DFT results

Q: What does mBEEF give for monoclinic Ga2BP3 [No. 8]?
A: The calculated minimum direct energy gap is 1.863 eV.